DFT results

We ran rev-vdW-DF2 on B2SeS (R3m) and found that its density is 3.68 g/cm³ and its energy above competing phases is 51 meV/atom. We ran HSE (33% exact exchange) defect and phase energies in mass action on ZnSe with 50% ZnTe, doped with 10^16 cm⁻³ Li, grown at 1000 °C with anion share 0.5 and found that its log10 of the solubility per cm³ is 20.44 and its supersaturation is -1.22 eV. We ran DFT-r2SCAN on UCoBi2 (P4/nmm) (remark: the magnetic order is undecided) and found that its magnetic moment is 0.00 μB per atom. When Th2Sb2N (P-3m1) is calculated with DFT-r2SCAN, the volume is 27.3 Å³ per atom. We ran r²SCAN+rVV10 on RaIr2Ge2 (I4/mmm) and found that its magnetic moment is 0.00 μB per atom. We ran DFT-PBE on cubic antiperovskite Ca3AuN and found that its formation energy is -0.75 eV per atom. We ran optB86b-vdW on PtTe (R-3m) and found that its barrier to sliding is 13.74 meV/Å² and its barrier to sliding, at the harder gap if there are two is 13.74 meV/Å². When MoTe2:Sb ([Sb] = 10^18.5 cm⁻³, growth temperature 800 °C, anion share 0.3) is calculated with VASP (PBEsol with hybrid band edges), the log10 of the holes per cm³ is 17.32, the acceptor level is 0.216 eV and the supersaturation is -0.287 eV.